Calculated properties

## Ba12Ru2O15 [C2/m], (100) surface, slab: large
RPBE results
adsorption energy of H by RPBE: -0.16 eV
adsorption energy of CO by RPBE: -0.76 eV
adsorption energy of H less that of CO by RPBE: 0.60 eV

## trigonal LiMgMo2N4 [#164], (0001) slab, slab: large
RPBE results
adsorption energy of H by RPBE: -1.29 eV

## rhombohedral Rh2Te3 [#167], (01-12) slab, slab: large
RPBE results
adsorption energy of H by RPBE: 0.19 eV
adsorption energy of OOH by RPBE: 4.08 eV
adsorption energy of H less that of OOH by RPBE: -3.89 eV

## orthorhombic VAlGe [#43], (113) slab
RPBE results
adsorption energy of H by RPBE: -0.53 eV

## Ti4PdZnGa10 [P4/mmm], (221) surface
RPBE results
adsorption energy of H by RPBE: -0.16 eV

## Ni6Cd3Sn2 [C2/m], (001) surface, slab: large
RPBE results
remark: relaxed again to a c axis 9% longer than its try's
adsorption energy of H by RPBE: 0.62 eV

## orthorhombic Mo7C6 [#44], (001) slab, slab: large
RPBE results
adsorption energy of H by RPBE: -0.25 eV
adsorption energy of CO by RPBE: -0.92 eV
adsorption energy of H less that of CO by RPBE: 0.67 eV

## Ir3Cd2P [P4132], (110) surface
RPBE results
adsorption energy of H by RPBE: -0.66 eV